Simulation summary

| Crystal | Case | Functional | Remark | Alloy formation energy referenced to the corresponding InGaSe<sub>2</sub> and InAlSe<sub>2</sub> sheets [meV atom⁻¹] |
|---|---|---|---|---|
| In3Al2GaSe6 | sheet | DFT-PBE | doubtful: it includes the strain energy of another functional's geometry | -8.678 |